Computed values

Si(111) slab with F surface coverage of 19.5 atoms per square nanometre, built from the bare (2×2) surface with adatoms and rest atoms, removal of one surface atom as SiF4(g), in-plane supercell area: 1.53 nm2
functional: HSE06//r²SCAN+rVV10
remark: not checked against measurements; a rebuilt layer, which a real surface needn't reach; an upper bound
removal energy (at the easiest site found, with any ligands taken from the surface): 0.87 eV

elementary step Ti(N(CH3)2)4* → Ti(N(CH3)2)3* + N(CH3)2* on an I-precovered (5.5 nm⁻²) Si-terminated C54-TiSi2(111) slab, periodic surface cell of 1.82 square nanometres
functional: harmonic transition-state theory on optB88-vdW//rev-vdW-DF2
remark: the same calculation in rev-vdW-DF2 missed its lab check on clean surfaces' barriers; the barrier may be too high, as the path starts above the reactants' lowest state; the layer rearranges into a higher form than its reference, and a lower one may exist; any barrier to entering the layer is left out; may be too fast, as any rise to the separated fragments isn't counted
log10 of the reaction probability per collision from the gas (300 °C, if the layer doesn't block it): -4.1

amorphous InGaZnO4 surface with 6.9 OH groups per nm², band of the bend of OH bonded to Ga (one mode per cell) at the reacting site after the step O-Si(SiCl3)Cl2* + H2O → O-Si(SiCl3)Cl(OH)* + HCl (earlier: Si2Cl6 binds at O-H and loses Cl as HCl; SiCl3 = trichlorosilyl), slab model with a cell area of 1.2 nm²
functional: rev-vdW-DF2
remark: such values missed their lab check in r2SCAN+rVV10; one small patch, and a learned potential made the glass; the product may have lower forms
harmonic wavenumber: 847 cm-1

face-centred cubic Cu(111) / O / face-centred cubic Cu(111) stack with O at 15.1 × 10¹⁴ cm⁻², stacking from bottom to top, close-packed rows parallel, leads aligned
functional: r2SCAN
remark: an idealized interface
mean Bader charge of the interlayer's O atoms: -1.10 e
shortest O-Cu distance: 1.82 Å

amorphous SiO2 grafted with 4.1 Si-CH3 per nm², one impact of a neutral 25 eV H atom, incident along the normal, on a line that passes 0.98 Å from H 1.2 Å above the top and 1.54 Å from H 1.4 Å above the top, slab at 0 K
functional: r²SCAN molecular dynamics
remark: the error in the total energy is over a tenth of the energy lost; the slab is thin for this impact; one trajectory, not a mean; a learned potential made the glass
kinetic energy of the atoms that stay (at the run's end, after 84 fs): 0.21 eV
gain in potential energy (at the run's end, after 84 fs): 0.15 eV
energy carried off by the damping that stands for the surrounding solid (at the run's end, after 84 fs): 0.98 eV

glassy Y2O3, one triplet O2 molecule
functional: rev-vdW-DF2 on r²SCAN+rVV10 geometries
remark: not checked against measurements; a learned potential made the glass; the search can miss sites where the gas takes an electron or reacts; for the intact gas, which may also react with the glass; may be too low, as a cell with no path isn't counted; in some cells the gas reacts beyond the saddle, or the gas is partly an ion, which semilocal DFT favours, or some of the gas's spin passes to the glass, or a lower path may be missing, or counted from a lower form of the glass, or the top is approximate, as no saddle converged, or one of the path's saddles is unconfirmed, so the barrier may be too low, or the barrier is only a lower bound for its path
barrier to diffusion (highest point of the easiest path through the glass, relative to the lowest site, median over 3 cells): 1.99 eV

α-gallium sesquioxide, C replacing O, defect charge -1, spin moment 1 μB, n_def = 1×10²⁰ cm⁻³, scattering by free carriers excluded, direction-averaged
functional: r²SCAN + T-matrix and Boltzmann transport
remark: this method missed its lab check on dopants that give free carriers; the defect's scattering is probably a little low; leaves out scattering by the defect's spin or reorientation; the change in the bonds probably reaches beyond the atoms calculated
lattice thermal conductivity at 300 K (free paths limited by boundaries to 20 nm): 5.69 W/(m K)
lattice thermal conductivity at 300 K (free paths limited by boundaries to 100 nm): 8.76 W/(m K)
lattice thermal conductivity at 300 K (free paths limited by boundaries to 1000 nm): 12.9 W/(m K)

cubic niobium(III) nitride (NbN) (No. 225), stretched along [111] with all other stress components relaxed to a constant 2 GPa hydrostatic tension, stress and strain in excess of their hydrostatic values
functional: r2SCAN
remark: in r2SCAN the structure is unstable, or nearly so, even before it's strained
transverse strain (along [1-10], at 15% tensile strain): -5.3 %
transverse strain (along [1-10], at 17.5% tensile strain): -5.9 %
transverse strain (along [1-10], at 20% tensile strain): -6.4 %
transverse strain (along [1-10], at 22.5% tensile strain): -6.8 %
transverse strain (along [1-10], at 25% tensile strain): -7.2 %
transverse strain (along [1-10], at 27.5% tensile strain): -7.5 %

COOH* on Cl-precovered Ir(111), 7.8 Cl nm⁻², periodic surface cell of 1.03 square nanometres
functional: rev-vdW-DF2
remark: the layer rearranges into a higher form than its reference, and a lower one may exist; the search may have missed a lower arrangement of the layer
shortest bond from adsorbate O to surface Ir: 2.11 Å
shortest bond from adsorbate C to surface Ir: 2.02 Å
longest O-C bond length within the adsorbate: 1.30 Å
O-H bond length within the adsorbate: 1.01 Å

the reaction Rh(acac)(cod)* → Rh(acac)* + cod* on Rh(211) precovered with 7.3 CO per nm², 1.78 nm² cell, acac: acetylacetonate, cod: 1,5-cyclooctadiene
functional: RPBE//rev-vdW-DF2
remark: DFT didn't follow the whole path; the reactant is unbound in this method, so this means little
activation barrier from the adsorbed reactant: 3.63 eV

aqueous ScCl2(H2O)-NHSc(OH)2(H2O) + HF2⁻ reaction (Sc–N cleavage, ScN cluster model), 3 extra explicit H2O, [etchant] = 1 M, incoming ligand coordinates to the metal first
functional: ωB97M-V/SMD//B3LYP-D4
remark: this method missed its lab check; includes the metal's uptake of water; the metal may hold too few waters; forms with a further bridge, which can be much lower, were left out
Gibbs energy of the reactant complex relative to the separated reactants (25 °C): -103.6 kJ/mol
Gibbs energy of the first transition state relative to the separated reactants (Sc-F forms, 25 °C): -69.4 kJ/mol
Gibbs energy of the first intermediate relative to the separated reactants (with the bond whole and a new group other than water on the metal, 25 °C): -145.6 kJ/mol
Gibbs energy of the second transition state relative to the separated reactants (Sc-F forms, 25 °C): -106.1 kJ/mol
Gibbs energy of the second intermediate relative to the separated reactants (with the bond whole and a new group other than water on the metal, 25 °C): -173.0 kJ/mol
Gibbs energy of the product complex relative to the separated reactants (25 °C): -237.0 kJ/mol

gas-phase formation of SiCl3SCH3 and H2 from SiHCl3 and CH3SH by protonolysis
functional: PBE0-D3(BJ)//ωB97X-D3(BJ)
remark: the same calculation in ωB97M-V missed its lab check on activation energies
activation enthalpy at 298 K (from separated reactants, singlet path): 156.5 kJ/mol